Calculated properties

HSE06 ΔSCF on r2SCAN geometries predicts that a Ga atom (neighbours O at 1.80, 1.81, 1.83 and 1.93 Å; nearest metal Ga at 2.82 Å; 2.68 Å from the defect) at an O vacancy (charge +2; the missing O was bonded to 2 Ga; nearest metals Ga at 1.9 Å, Ga at 2.7 Å, Ga at 2.8 Å, In at 2.8 Å and Ga at 3.1 Å) in a-InGaO (In:Ga = 1:2) (remark: not checked against measurements; a learned potential made the glass; without the cell's charged background, about 0.2 eV higher per unit of positive charge) has a Ga 2p XPS binding energy shift vs. the mean over Ga atoms in the defect-free film of 0.04 eV. DFT (r2SCAN) predicts that diffusion of the interstitial F along the Σ5 (310)[001] symmetric tilt grain boundary in CsCl-type NiAl (remark: not checked against measurements) has a ΔEm ([001]) of 0.77 eV. r2SCAN+rVV10 predicts that a surface Si atom (bonded to 2 Si and Ge, and to Si of the adsorbate; 0.5 Å below the adsorbate-free surface's top heavy atom) beside reacted Si2H6 (split into SiH3 (on Si) and SiH3 (on Ge)) on Si0.5Ge0.5(100)-p(2×2) (clean, asymmetric-dimer model) (coverage 0.82 × 10¹⁴ cm⁻²) (remark: one random arrangement of the alloy; other products may be lower) has a bond length d(Si-Si) of 2.37 angstrom, an internuclear distance of the silicon-germanium bond of 2.46 angstrom and a Si–Si_ads bond length of 2.34 angstrom. ωB97M-V/C-PCM//B3LYP-D4 gives the aqueous cleavage of the Si-Si bond of SiF-Si across the dimer of a nine-atom cage cut from Si(100) and capped with H (a cluster model of silicon) by water (3 further explicit waters, in pure water, associative path) (remark: this method missed its lab check) a ΔG of the product complex vs. separated reactants (25 °C) of -77.3 kJ mol⁻¹. harmonic transition-state theory on rev-vdW-DF2 gives the formation of OH* and Cl* from HCl* and O* on the Si-terminated PtSi (011) facet in the b < a < c cell setting (remark: this method missed its lab check on barriers; the surface itself rearranges) a log10 of the forward rate constant in s⁻¹ at 200 °C, per site at unit coverages of 8.9, a log10 of the forward rate constant in s⁻¹ at 300 °C, per site at unit coverages of 9.4, a log10 of the forward rate constant in s⁻¹ at 400 °C, per site at unit coverages of 9.7 and a common logarithm of the rate constant of the back reaction in s⁻¹ per site, at 300 °C and unit coverages of -10.0. r2SCAN+rVV10 predicts that a neutral P atom on N's site in clean InN(0001)-2×2 with In adatoms (1.30 nm² cell) (remark: includes a rearrangement of the surface) has a Bader atomic charge of P in the fourth atomic layer from the surface of -1.15 e. harmonic transition-state theory on r2SCAN+rVV10//rev-vdW-DF2 predicts that dissociation of adsorbed Rh(PF3) into adsorbed Rh and adsorbed PF3 on Al/Rh-terminated RhAl(110) precovered with 4.0 Al(CH3)/nm² (cell cross-section 1.01 nm^2) (remark: the same calculation in rev-vdW-DF2 missed its lab check on clean surfaces' barriers) has a log10(kf/s⁻¹) at 200 °C of 2.5, a log10(kf/s⁻¹) at 300 °C of 4.4, a log10(kf/s⁻¹) at 400 °C of 5.7 and a common logarithm of the rate constant of the back reaction in s⁻¹ per site, at 300 °C and unit coverages of 1.7. optB88-vdW//rev-vdW-DF2 gives SiH3CH3(ads) → CH3(ads) + SiH3(ads) on Si-terminated MoSi2(112) (tetragonal phase) precovered with 12.1×10¹⁴ O atoms/cm² (cell cross-section 1.24 nm^2) (remark: the same calculation in rev-vdW-DF2 missed its lab check on clean surfaces' barriers; the layer has a lower arrangement that the search missed; the surface itself rearranges; may include a further rebuilding of the surface; only an estimate, as no saddle converged; it binds differently on the clean surface) a TS energy shift, covered minus clean surface, gas-referenced of -0.26 eV. DD-r2SCAN predicts that carbon substituting for oxygen (C_O) in rutile SnO2 [P42/mnm, no. 136] (total magnetization (μB): 0 for q = +4, 1 for q = +3, metastable minimum for q = +3) (remark: it has rearranged away from the named sites; one charge is never the lowest (negative U); the same atoms are lower as another defect; an unsure charge correction; such values missed their lab check) has an E_opt (vertical), electron photoionization to the conduction band from charge +3 of 2.15 eV and a photon energy of vertical emission on hole capture at charge +3, if radiative of 1.84 eV. r2SCAN ΔSCF on r2SCAN+rVV10 geometries gives an O atom (in CHMnO2; bonded to C and Mn) of the adsorbed product of the step O-Mn(EtCp)* + HCOOH → O-Mn(O2CH)* + EtCpH (earlier: Mn(EtCp)2 binds at O-H and loses EtCp as EtCpH) on α-cristobalite SiO2(101) with 4.9 single silanols per nm² (coverage 0.61 per nm²) (remark: not checked against measurements; the product may have lower forms) an O 1s binding energy minus that of O bonded to C in gaseous HCOOH of -0.85 eV, an initial-state term of ΔEB(O 1s) relative to O attached to C in HCOOH gas of 0.52 eV and a final-state contribution to the O 1s core-level shift relative to O bonded to C in gas-phase HCOOH of -1.37 eV. RPBE predicts that tungsten substituting for silicon at the Σ5 (310)[001] symmetric tilt grain boundary in fluorite CoSi2 (solute coverage of one atom per 0.89 nm²) (remark: not checked against measurements; the fracture surfaces are metastable; the host has moments that may be an artifact) has a change in ideal work of separation per segregant atom, Rice-Wang thermodynamic model, segregant remaining at its as-fractured site (negative if embrittling) of 0.87 eV. LDA on r2SCAN+rVV10 geometries predicts that a freestanding ZrO2 membrane with (001) faces and 6 cation layers, derived from the monoclinic P21/c polymorph (2×1 surface cell, unpassivated surfaces, 2 N_O and 1 V_O per 54 Å² supercell, dopants in the next-to-outermost cation layer) (remark: not checked against measurements; includes a move of the O vacancy to the surface) has a nitrogen doping energy ΔE for film + NH3 → doped film + H2O of 2.852 eV per N and a doping-induced change in the vacuum level difference (dopant-side surface minus opposite surface) of -1.14 eV.